Computed values

* a-Al₂O₃ (7.2 OH/nm²), MoCl5 adsorbed on a full inhibitor layer of acetylacetone (enol) (bound by Hacac + OH* → C5H7O2* + H2O; 3.6 per nm²), 1.11 nm² periodic slab model: r2SCAN+rVV10 (remark: one patch of a glass that a learned potential made; the adsorbed precursor is ionized, so this holds only at about one per cell; the slab has a lower form) shortest Cl–H distance between the molecule and an inhibitor (Cl in the molecule, H in the inhibitor) 2.47 angstrom, elevation of the precursor's Mo above the highest non-hydrogen atom of the undisturbed layer 1.7 angstrom, net molecular charge in the adsorbed state (Bader partitioning) -0.45 e
* adsorbate-free (010) face of NiSi (Miller indices referred to the Pnma cell with b shortest), MoCl5 adsorbed on a full inhibitor layer of aniline (bound by aniline → C6H6N* + H*; 2.7 per nm²), 1.13 nm² periodic slab model: r2SCAN+rVV10 (remark: the slab has a lower form) shortest Cl–H distance between the molecule and an inhibitor (Cl in the molecule, H in the inhibitor) 2.42 angstrom, shortest adsorbate–surface Cl–Ni distance (Cl of the adsorbate, Ni of the surface) 2.41 angstrom, shortest adsorbate–surface Cl–Si distance (Cl of the adsorbate, Si of the surface) 2.27 angstrom, elevation of the precursor's Mo above the highest non-hydrogen atom of the undisturbed layer -0.7 angstrom, net molecular charge in the adsorbed state (Bader partitioning) -1.34 e
* clean tungsten (110) surface, MoCl5 adsorbed on a full inhibitor layer of bis(dimethylamino)dimethylsilane (bound by SiMe2(NMe2)2 → SiC4H12N* + C2H6N*; 1.3 per nm²), 1.48 nm² periodic slab model: r2SCAN+rVV10 (remark: the adsorbed precursor is ionized, so this holds only at about one per cell) shortest Cl–H distance between the molecule and an inhibitor (Cl in the molecule, H in the inhibitor) 2.54 angstrom, elevation of the precursor's Mo above the highest non-hydrogen atom of the undisturbed layer 2.5 angstrom, net molecular charge in the adsorbed state (Bader partitioning) -0.88 e
* non-crystalline Si₃N₄ with 4.3 surface NH₂ and 4.3 surface NH per square nanometer, HfCl4 adsorbed on a full inhibitor layer of butyltrihydroxysilane (bound by Si(nBu)(OH)3 + NH2* → SiC4H11O3* + NH3; 3.4 per nm²), 1.16 nm² periodic slab model: r2SCAN+rVV10 (remark: it binds more strongly between the inhibitors; one patch of a glass that a learned potential made; the slab has a lower form) shortest Cl–H distance between the molecule and an inhibitor (Cl in the molecule, H in the inhibitor) 2.11 angstrom, shortest Hf–O distance between the molecule and an inhibitor (Hf in the molecule, O in the inhibitor) 2.11 angstrom, elevation of the precursor's Hf above the highest non-hydrogen atom of the undisturbed layer -2.2 angstrom, net molecular charge in the adsorbed state (Bader partitioning) -0.13 e
* a-SiO₂ (4.1 OH/nm²), TaCl5 adsorbed on a full inhibitor layer of (dimethylamino)trimethylsilane (bound by SiMe3(NMe2) + H* → SiC3H9* + C2H7N; 2.8 per nm²), 1.45 nm² periodic slab model: r2SCAN+rVV10 (remark: one patch of a glass that a learned potential made; the slab has a lower form) shortest Cl–H distance between the molecule and an inhibitor (Cl in the molecule, H in the inhibitor) 2.88 angstrom, elevation of the precursor's Ta above the highest non-hydrogen atom of the undisturbed layer 1.4 angstrom, net molecular charge in the adsorbed state (Bader partitioning) 0.00 e
* a-TiO₂ (4.1 OH/nm²), HfCl4 adsorbed on a full inhibitor layer of (dimethylamino)trimethylsilane (bound by SiMe3(NMe2) + H* → SiC3H9* + C2H7N; 3.4 per nm²), 1.46 nm² periodic slab model: r2SCAN+rVV10 (remark: it binds more strongly between the inhibitors; one patch of a glass that a learned potential made) shortest Cl–H distance between the molecule and an inhibitor (Cl in the molecule, H in the inhibitor) 2.83 angstrom, elevation of the precursor's Hf above the highest non-hydrogen atom of the undisturbed layer 1.0 angstrom, net molecular charge in the adsorbed state (Bader partitioning) 0.00 e
* bare Ru(0001), MoCl5 adsorbed on a full inhibitor layer of acetic acid (bound by AcOH → C2H3O2* + ½ H2; 7.6 per nm²), less one molecule per cell,, 1.57 nm² cell: r2SCAN+rVV10 (remark: the adsorbed precursor is ionized, so this holds only at about one per cell) shortest Cl–H distance between the molecule and an inhibitor (Cl in the molecule, H in the inhibitor) 2.55 angstrom, elevation of the precursor's Mo above the highest non-hydrogen atom of the undisturbed layer 2.3 angstrom, net molecular charge in the adsorbed state (Bader partitioning) -0.81 e
* clean TiN(100) surface, MoCl5 adsorbed on a full inhibitor layer of pivalic acid (bound by tBuCOOH → C5H9O2* + ½ H2; 3.9 per nm²), 1.78 nm² periodic slab model: r2SCAN+rVV10 (remark: the adsorbed precursor is ionized, so this holds only at about one per cell; the reference layer relaxed to a lower form) shortest Cl–H distance between the molecule and an inhibitor (Cl in the molecule, H in the inhibitor) 2.73 angstrom, elevation of the precursor's Mo above the highest non-hydrogen atom of the undisturbed layer 3.2 angstrom, net molecular charge in the adsorbed state (Bader partitioning) -0.72 e
* bare WC(0001), ending in W, MoCl5 adsorbed on a full inhibitor layer of aniline (bound by aniline → C6H6N* + ½ H2; 3.4 per nm²), 0.88 nm² periodic slab model: r2SCAN+rVV10 (remark: the adsorbed precursor is ionized, so this holds only at about one per cell) shortest Cl–H distance between the molecule and an inhibitor (Cl in the molecule, H in the inhibitor) 2.54 angstrom, elevation of the precursor's Mo above the highest non-hydrogen atom of the undisturbed layer 1.5 angstrom, net molecular charge in the adsorbed state (Bader partitioning) -0.86 e